Computed values

Q: What does HSE06 give for a neutral B interstitial in Rh3PtTe8 (space group C2/m) (36-atom cell)?
A: The near-Fermi-level density of states (DOS, window half-width ≈ 0.4 eV) is 0.288 states/eV per atom.

Task: estimate the HSE06 result for the point defect Si_{C} (next to 6 Nb) in TaNb2MoC2 (space group P3m1) (1/8 substitution).
Answer: near-Fermi-level density of states (DOS, window half-width ≈ 0.4 eV) 0.305 states/eV per atom

Task: estimate the TM result for the point defect Zr_{La} in LaPd (space group Pnma) (25% Zr doping).
Answer: near-Fermi-level density of states (DOS, window half-width ≈ 0.4 eV) 0.805 states/eV per atom

Q: What does PBEsol give for the point defect Ga_{In} in MgZr2In (space group P4/mmm) (1/8 substitution)?
A: The near-Fermi-level density of states (DOS, window half-width ≈ 0.4 eV) is 0.814 states/eV per atom.

Q: What does HSE06 give for the point defect B_{N} (site 3 of 6) in Zr2TiNb3N6 (space group P3m1) (1/24 substitution)?
A: The near-Fermi-level density of states (DOS, window half-width ≈ 0.4 eV) is 0.287 states/eV per atom.

Task: estimate the LDA result for As2Sb2Te3 (space group C2/m).
Answer: near-Fermi-level density of states (DOS, window half-width ≈ 0.4 eV) 0.202 states/eV per atom

Q: What does r2SCAN give for the point defect Sr_{Mg} in Ba2MgIrO6 (space group Fm-3m) (1/4 substitution) (remark: not the ground state)?
A: The near-Fermi-level density of states (DOS, window half-width ≈ 0.4 eV) is 0.332 states/eV per atom, the electron spin polarization in an energy window around EF is 32.82 % and the largest on-site spin moment is 1.480 μB.

Task: estimate the PBEsol result for the point defect Hf_{Ti} (3-fold site) in Ti8SiC3 (space group R-3m) (1/16 substitution).
Answer: near-Fermi-level density of states (DOS, window half-width ≈ 0.4 eV) 0.681 states/eV per atom

Task: estimate the r2SCAN result for Hf2ZrN (space group C2/m).
Answer: near-Fermi-level density of states (DOS, window half-width ≈ 0.4 eV) 0.615 states/eV per atom

Task: estimate the r2SCAN+SOC result for Ca10LiIn (space group P-1) (remark: doubtful).
Answer: near-Fermi-level density of states (DOS, window half-width ≈ 0.4 eV) 1.004 states/eV per atom

Q: What does r2SCAN+SOC give for the point defect Cu_{Pt}^0 (next to 2 Cu and 10 Pt) in Pt8Cu (space group I4/mmm) (supercell size: 27 atoms)?
A: The near-Fermi-level density of states (DOS, window half-width ≈ 0.4 eV) is 1.091 states/eV per atom.

Q: What does r2SCAN+D3(BJ) give for a neutral S vacancy (site 6 of 6) in TaMoS3Se (space group P3m1) (36-atom cell)?
A: The near-Fermi-level density of states (DOS, window half-width ≈ 0.4 eV) is 0.279 states/eV per atom.

Q: What does r2SCAN give for the point defect Nb_{Pb} in PbO2 (space group Pnma) (12.5% Nb doping)?
A: The near-Fermi-level density of states (DOS, window half-width ≈ 0.4 eV) is 0.081 states/eV per atom.

Task: estimate the r2SCAN+rVV10 result for HfMoSn3Se10 (space group Cm).
Answer: near-Fermi-level density of states (DOS, window half-width ≈ 0.4 eV) 0.296 states/eV per atom

Task: estimate the r2SCAN result for a neutral Ge-on-B antisite in Nb2BGe (space group P63/mmc) (32-atom cell) (remark: doubtful).
Answer: near-Fermi-level density of states (DOS, window half-width ≈ 0.4 eV) 0.441 states/eV per atom

Task: estimate the HISS result for Co substituting for Pt (next to 4 Cu and 8 Pt) in Pt6CuSb (space group P4/mmm) (1 in 24).
Answer: near-Fermi-level density of states (DOS, window half-width ≈ 0.4 eV) 0.385 states/eV per atom, electron spin polarization in an energy window around EF 2.43 % and largest on-site spin moment 2.589 μB

Q: What does r2SCAN give for the point defect Y_{Nb} in NbAu2 (space group P6/mmm) (1/9 substitution)?
A: The near-Fermi-level density of states (DOS, window half-width ≈ 0.4 eV) is 0.324 states/eV per atom.

Q: What does PBEsol give for the point defect V_{Ti}^0 in Mg6YTi (space group P4/mmm) (supercell size: 32 atoms)?
A: The near-Fermi-level density of states (DOS, window half-width ≈ 0.4 eV) is 0.802 states/eV per atom, the electron spin polarization in an energy window around EF is 2.55 %, the total magnetic moment per cell is 6.576 μB and the largest on-site spin moment is 1.476 μB.

Task: estimate the HSE06 result for Ti4C2PSe (space group P-6m2).
Answer: near-Fermi-level density of states (DOS, window half-width ≈ 0.4 eV) 0.319 states/eV per atom

Task: estimate the HSE06 result for the point defect Cd_{Ag} in Ca2Pd3AgAs4 (space group P-4m2) (1/4 substitution).
Answer: near-Fermi-level density of states (DOS, window half-width ≈ 0.4 eV) 0.287 states/eV per atom

Q: What does r2SCAN give for AlRh7Ni6Ag2 (space group I-42m)?
A: The near-Fermi-level density of states (DOS, window half-width ≈ 0.4 eV) is 1.216 states/eV per atom.

Q: What does PBEsol give for Nb substituting for Hf in HfTiTe4 (space group Imma) (1 in 4)?
A: The near-Fermi-level density of states (DOS, window half-width ≈ 0.4 eV) is 0.500 states/eV per atom.

Task: estimate the r2SCAN-L result for a neutral Ni vacancy in TiCo2NiSi5 (space group P3m1) (36-atom cell).
Answer: near-Fermi-level density of states (DOS, window half-width ≈ 0.4 eV) 0.392 states/eV per atom

Task: estimate the optB88-vdW result for NbMo3S4Se4 (space group P-6m2).
Answer: near-Fermi-level density of states (DOS, window half-width ≈ 0.4 eV) 0.231 states/eV per atom